Computed values

Within B2GP-PLYP-D3(BJ)//ωB97X-D3(BJ), the gas-phase dissociation AlHMe2 → AlHMe + CH3 (remark: not checked against measurements) is found to have a 0 K bond dissociation energy of 3.45 eV.
Within r2SCAN-D4/SMD//B3LYP-D4, the aqueous cleavage of the Ga-O bond of [Ga(OH)3-OSi(OH)3]⁻ (a cluster model of a silicate of Ga) by water (pure-water hydrolysis, 3 explicit water molecules added) (remark: this method missed its lab check; includes the metal's uptake of water; the metal may hold too few waters; forms with a further bridge, which can be much lower, were left out) is found to have a ΔGRC relative to isolated reactants (T = 25 °C) of -11.9 kJ/mol, a transition-state Gibbs energy with respect to the separated reactants (Ga–O scission, 25 °C) of 55.7 kJ/mol and a ΔGPC relative to isolated reactants (T = 25 °C) of -0.8 kJ/mol.
the surface step N2H4* + Br* → NH2NH* + HBr* on an Mo(110) slab carrying 5.3 preadsorbed Br atoms per nm² (cell cross-section 1.12 nm^2) was studied in harmonic transition-state theory on optB88-vdW//rev-vdW-DF2 (remark: the same calculation in rev-vdW-DF2 missed its lab check on clean surfaces' barriers; the layer rearranges into a higher form than its reference, and a lower one may exist; a lower minimum lies just before the saddle), where its log10 of the forward reaction rate per site in s⁻¹ at unit coverages and 200 °C equals -4.0, its log10 of the forward reaction rate per site in s⁻¹ at unit coverages and 300 °C equals -1.0 and its log10 of the forward reaction rate per site in s⁻¹ at unit coverages and 400 °C equals 1.1.
Within r2SCAN+rVV10, wurtzite GaN with Zn on 33.3% of the cation sites and Nb on 16.7% of the cation sites (stress-free, one quasi-random Ga24Zn16Nb8N48 cell) (remark: not checked against measurements) is found to have a basal-plane static dielectric constant at fixed strain of 12.25 and a static dielectric tensor component ε33 at fixed strain of 15.35.
Within r2SCAN meta-GGA, Si_Ta–V_Ta defect complex in TaSi2 [#180] (remark: this method missed its lab check on diffusion in compounds) is found to have an effective formation energy at 300 °C and exact stoichiometry of 5.05 eV.
Within LAK on r2SCAN geometries, an O atom (bonded to 2 In and 1 Ga; 3.24 Å from the defect) at an O vacancy (charge 0; the missing O was bonded to 2 In and 1 Ga; nearest metals In at 1.6 Å, In at 1.8 Å, In at 2.7 Å, Ga at 2.8 Å and Ga at 3.4 Å) in amorphous phase of In-Ga-Zn-O with 2:1:1 cation stoichiometry (remark: such values missed their lab check; a learned potential made the glass) is found to have a ¹⁷O NMR quadrupolar coupling parameter C_Q of 5.14 MHz.
Within RPBE, Ta migration by the vacancy mechanism in Rh [Fm-3m] (path: the lowest for long-range travel, on Rh's site, paired with a vacancy of Rh) (remark: a rival form or path lies close; the same calculation in PBEsol missed its lab check) is found to have a ΔVm (> 0 if the migration barrier rises under compression) of 3.1 Å³, a minimum ∂Em/∂ε_biax over orientations, (111) plane, tensile strain positive of -89 meV/%, a biaxial strain sensitivity of the activation energy for migration, (111) plane, tension positive, signed maximum over orientations of -50 meV/%, a min. dE_m/dε over orientations (uniaxial stress ∥ [100], tensile ε > 0) of -122 meV/% and a (∂Em/∂ε)_max over orientations, uniaxial stress along [100], tension positive of 45 meV/%.
Within PBE0-D3(BJ)/SMD//B3LYP-D4, the attack of aqueous HF, accompanied by HCl, that breaks the Si–Si bond of the Si cluster model SiH2(SiH3)-SiH3 (3 additional explicit water molecules, 1 M preassociated etchant, direct pathway without adduct formation) (remark: this method missed its lab check) is found to have a ΔG‡ at 25 °C (maximum rise in G from the reactants or any prior minimum) of 135.5 kJ/mol and a per-bond log10 TST rate (rate in s⁻¹) for 1 M preassociated etchant at T = 25 °C of -10.9.
Within r2SCAN ΔSCF on r2SCAN+rVV10 geometries, a C atom (in C8H13HfO; bonded to 3 C and Hf) of the adsorbed product of the step O-H* + Hf(MeCp)2Me(OMe) → O-Hf(MeCp)Me(OMe)* + MeCpH on surface-hydroxylated m-HfO2(-111) (2.3 OH_t and 2.3 OH_br per nm²) (adsorption density 0.76 nm⁻²) (remark: not checked against measurements; the product may have lower forms) is found to have a core-level C 1s binding-energy shift (relative to C bonded to 3 C and Hf in gaseous Hf(MeCp)2Me(OMe)) of -0.18 eV, an initial-state part of the C 1s shift (relative to C bonded to 3 C and Hf in gaseous Hf(MeCp)2Me(OMe)) of 0.59 eV and a final-state (screening) part of the C 1s shift (relative to C bonded to 3 C and Hf in gaseous Hf(MeCp)2Me(OMe)) of -0.77 eV.
Within harmonic transition-state theory on rev-vdW-DF2, dissociation of adsorbed CH2CHCH into adsorbed CHCHCH and an adsorbed H atom on Si-terminated PtSi(011) (axes b < a < c) (remark: this method missed its lab check on barriers; the barrier may be too low, as DFT didn't follow the whole path) is found to have a log10 of the forward rate constant in s⁻¹ at 200 °C of -2.2, a log10 of the forward rate constant in s⁻¹ at 300 °C of 0.5, a log10 of the forward rate constant in s⁻¹ at 400 °C of 2.3 and a common logarithm of the rate constant of the back reaction in s⁻¹ per site, at 300 °C and unit coverages of 2.5.
Within HSE06 hybrid DFT, a Si atom (bonded to 4 C at 1.86 to 1.95 Å; 2.2 Å into the 4H-SiC from the interface) in a stack of nitrided SiO2 on 4H-SiC(11-20) (remark: one small model of the interface) is found to have a q_Si (IAO, ground state) of 1.05 e.
Within PBEsol ΔSCF on r2SCAN geometries, C on S's site in 2H-MoS2 [P63/mmc] (2H polytype, at the measured lattice, charge 0, atom: S with 3 Mo at 2.44 Å and 1 C at 2.54 Å, 2.5 Å from the defect) (remark: such values missed their lab check, which had only other elements) is found to have a S 2p core-level shift relative to the perfect crystal of -0.08 eV.